Computed values

Ta4InTe8 in F-43m
functional: r2SCAN+rVV10
average atomic basin volume of indium from Bader analysis: 23.2 Å^3
average atomic basin volume of tantalum from Bader analysis: 16.5 Å^3
average atomic basin volume of tellurium from Bader analysis: 33.5 Å^3

orthopyroxene zinc metasilicate
functional: r2SCAN
second-order elastic constant C11: 175 GPa
second-order elastic constant C12: 20.2 GPa
second-order elastic constant C13: 27.7 GPa
second-order elastic constant C22: 151 GPa
second-order elastic constant C23: 41.4 GPa
second-order elastic constant C33: 94.8 GPa

Mn3Pr2Sb4S12 in P-1
functional: r2SCAN shifted to the HSE06 gap
remark: 4f levels left out
calculated blueshift of the absorption onset from the bandgap: 0.38 eV
threshold energy for direct absorption of 10 per micrometer: 2.54 eV
direct-transition absorption coefficient α(589 nm): 0.85 per μm
theoretical maximum power conversion efficiency of a 0.5 μm thick solar cell from direct absorption: 16.7 %

InBaIO6 in P312
functional: r2SCAN+SOC
valence-band spin splitting: 10 meV
conduction band spin-splitting energy: 0.00 meV

Al2Pt9Y in P4/mmm
functional: r2SCAN
heat of formation: -0.82 eV/atom

VMn4Co10Ge5 in R-3m
functional: r2SCAN
first-neighbor distance r(V–Co): 2.42 Å
first-neighbor distance r(Co–Ge): 2.43 Å
first-neighbor distance r(Mn–Co): 2.45 Å

Cu2BaSb2 in I4/mmm
functional: r2SCAN
average atomic basin volume of barium from Bader analysis: 26.1 Å^3
average atomic basin volume of copper from Bader analysis: 16.6 Å^3
average atomic basin volume of antimony from Bader analysis: 29.7 Å^3

TmDyK2Te4 in P2/m
functional: r2SCAN+rVV10 shifted to the HSE06 gap
remark: 4f levels left out
calculated blueshift of the absorption onset from the bandgap: 1.00 eV
threshold energy for direct absorption of 10 per micrometer: 2.99 eV
direct-transition absorption coefficient α(589 nm): 0.020 per μm
theoretical maximum power conversion efficiency of a 0.5 μm thick solar cell from direct absorption: 4.4 %

HfCeNa2Se4 in P2/m
functional: r2SCAN+rVV10
magnitude of the Ce spin magnetic moment with spin-orbit coupling: 1.04 Bohr magnetons

Cr2MnAg2Se6 in C2/m
functional: r2SCAN
first-neighbor distance r(Mn–Se): 2.50 Å
first-neighbor distance r(Cr–Se): 2.52 Å
first-neighbor distance r(Ag–Se): 2.68 Å

MoRh6Pd in P4/mmm
functional: r2SCAN
Fermi-level DOS projected onto Mo 4d orbitals (per eV per Mo atom): 0.66
Fermi-level DOS projected onto Rh 4d orbitals (per eV per Rh atom): 0.90
Fermi-level DOS projected onto Pd 4d orbitals (per eV per Pd atom): 0.78

Sn3GaAg4Ba2 in P-4m2
functional: r2SCAN
gallium 4p occupation number per atom: 2.3
normalized first moment of the occupied Ga 4p projected density of states about EF: -2.31 eV
tin 5s occupation number per atom: 1.6
normalized first moment of the occupied Sn 5s projected density of states about EF: -7.22 eV
tin 5p occupation number per atom: 3.3
normalized first moment of the occupied Sn 5p projected density of states about EF: -2.12 eV

Ca5Sr2Ba4 in Pbam
functional: r2SCAN
principal EFG component Vzz at the Sr site: 0.97 ×10²¹ V/m²
asymmetry parameter of the electric field gradient at Sr: 0.84
modulus of the strontium nuclear quadrupole coupling e²Qq/h: 7.19 MHz
frequency of the uppermost Sr NQR line: 1.13 MHz

Ra3PoSe2 in P-3m1
functional: r2SCAN+rVV10
volume: 42.5 Å³/atom

Ca2CuZn in P4/mmm
functional: r2SCAN
first-neighbor distance r(Ca–Cu): 3.08 Å
first-neighbor distance r(Ca–Zn): 3.14 Å

RhNiSb6 in C2/m
functional: r2SCAN+rVV10
heat of formation: -0.27 eV/atom

cobalt(II) niobate in C2/m
functional: r2SCAN+U shifted to the HSE06 gap
RI at 589 nm (along b): 2.31
refractive index at 42° from [001] at a wavelength of 589 nm: 2.51
refractive index n at 20° from [100] (λ = 589 nm): 2.64

Pd5Bi6 in Immm
functional: r2SCAN
Fermi-level DOS projected onto Pd 4d orbitals (per eV per Pd atom): 0.24
Fermi-level DOS projected onto Bi 6s orbitals (per eV per Bi atom): 0.048
Fermi-level DOS projected onto Bi 6p orbitals (per eV per Bi atom): 0.47

C7H5N3O2 in P-1
functional: r2SCAN+rVV10
band gap pressure coefficient: -158 meV/GPa
calculated dE_g/d ln V: 1.97 eV
calculated aV (lowest direct gap): 1.97 eV
hydrostatic bulk modulus: 12.5 GPa

Rh3NiLa2As4 in P-4m2
functional: r2SCAN
400–700 nm absorption cross section per volume of a sphere in water in the small-particle limit: 18 μm²/μm³
700–1350 nm absorption cross section per volume of a sphere in water in the small-particle limit: 7.8 μm²/μm³

AlCuNd in P-62m
functional: r2SCAN
Fermi-level DOS projected onto Nd 5d orbitals (per eV per Nd atom): 0.99
Fermi-level DOS projected onto Cu 3d orbitals (per eV per Cu atom): 0.097
Fermi-level DOS projected onto Al 3p orbitals (per eV per Al atom): 0.49

Ga2AuMg3YGd2 in Amm2
functional: r2SCAN
DOS(EF): 0.38 per eV per atom

ordered W0.5Mo0.5Cr in P4/mmm
functional: r2SCAN
volume dependence of the magnetic moment, ∂ln m/∂ln V: 14.3
hydrostatic bulk modulus: 264 GPa

Ag2Pd5Y in I4/mmm
functional: r2SCAN
average atomic basin volume of yttrium from Bader analysis: 13.1 Å^3
average atomic basin volume of palladium from Bader analysis: 17.6 Å^3
average atomic basin volume of silver from Bader analysis: 15.9 Å^3